Calculated properties

cristobalite-type boron phosphate (I-4, no. 82) | r2SCAN+rVV10 | E_form: -2.5 eV atom⁻¹
PbY2O2 (I4/mmm, no. 139) | r2SCAN | E_form: -2.8 eV atom⁻¹